Calculated properties

We ran harmonic transition-state theory on rev-vdW-DF2 on the reaction Ru(chd)(CO)3* + O* → Ru(cyclo[CH2CHCHCHCHCH])(CO)3* + OH* on Ru(10-11) (chd: 1,3-cyclohexadiene) (remark: this method missed its lab check on barriers; a lower path, on which other bonds change too, may exist) and found that its log10 of the forward rate constant in s⁻¹ (200 °C, per site at unit coverages) is -2.4, its log10 of the forward rate constant in s⁻¹ (300 °C, per site at unit coverages) is 0.3, its log10 of the forward rate constant in s⁻¹ (400 °C, per site at unit coverages) is 2.1 and its log10 of the backward rate constant in s⁻¹ (300 °C, per site at unit coverages) is 0.7.
When the loss of one O atom from adsorbed MoO2Br2 to the Mo(110) surface, leaving MoOBr2* and O*, at an oxygen precoverage of 8.0 atoms per nm² (1.12 nm² cell) is calculated with harmonic transition-state theory on RPBE//rev-vdW-DF2 (remark: the layer rearranges into a higher form than its reference, and a lower one may exist; it may split as it lands; the barrier may be far too high, as the path may not begin at the reactant's lowest pose; the saddle has no imaginary mode on a rigid slab), the log10 of the forward rate constant in s⁻¹ (200 °C) is 7.7, the log10 of the forward rate constant in s⁻¹ (300 °C) is 8.6 and the log10 of the forward rate constant in s⁻¹ (400 °C) is 9.2.